ScAlN2(010) [wurtzite (10-10)] covered by MnF2(100) was studied in r2SCAN+rVV10 with HSE06 band edges, where its ΔE_v (film relative to the substrate) equals -0.73 eV and its ΔE_c (film relative to the substrate) equals -0.12 eV.
Within r2SCAN, the RhRu/a-Al2O3 interface (remark: a learned potential made the glass; this method failed a lab check: effective work function on HfO₂) is found to have an EWF of 4.548 eV.
Fm-3m Ir2P(100) on I4mm BaSrTi2O6(110) [perovskite (100)] was studied in r2SCAN+rVV10 with HSE06 band edges (remark: this method failed a lab check: a barrier's change between two metals on one substrate), where its Schottky barrier to the conduction band equals 0.95 eV and its Schottky barrier to the valence band equals 2.35 eV.
Au(100) with a MgO(100) overlayer was studied in r2SCAN+rVV10 (remark: this method missed its lab check), where its film electronic permittivity (out-of-plane) equals 3.02.
Within r2SCAN+rVV10 with HSE06 band edges, SrIn2O4(001) covered by Ca4P2O(001) is found to have a ΔE_v (film relative to the substrate) of 2.81 eV and a ΔE_c (film relative to the substrate) of 1.36 eV.
Within r2SCAN, interstitial O at the WSi2(110)/Si(001) interface (0.56 x 10^14 cm^-2) (remark: another sort of site lies lower; an idealized interface; this method failed its lab check) is found to have a segregation energy relative to bulk silicon of -0.77 eV, an energy of segregation to the interface from within WSi2 of -4.61 eV and a ΔΦ_Bn (doped − undoped) of 0.01 eV.
C2/m NbSb2(10-1) on Fm-3m ZrO2(111) was studied in r2SCAN+rVV10, where its shortest distance across the interface equals 2.16 Å and its interfacial dipole equals 0.49 eV.
crystalline Hf3Ti on amorphous Al2O3 with 2 O/nm² between them was studied in r2SCAN (remark: a learned potential made the glass), where its Φ_m,vac (separated metal slab) equals 3.962 eV and its unrelaxed W_ad equals 3.478 J/m2.